Computed values

| Crystal | Symmetry | System | Functional | Remark | Computed band gap [eV] |
|---|---|---|---|---|---|
| GeSb3O6 | P21 | - | r2SCAN+rVV10 | - | 2.0 |
| CuTiNbO5 | P21/c | NSP calculation | HSE | - | 2.4 |
| Ba9Mn7O20 | C2/c | - | r²SCAN | - | 1.5 |
| Ba4HfAs4 | P-43n | - | HSE | - | 1.8 |
| Ca2ZrTiO6 | P21/c | - | HSE | - | 4.6 |
| Sr6NdAl7O18 | R-3 | - | r²SCAN | 4f levels left out | 4.4 |
| HoScRu2B4 | Pmn21 | - | r²SCAN | 4f levels left out | 0.0 |
| AlSi2C2N | P3m1 | - | HSE | - | 2.4 |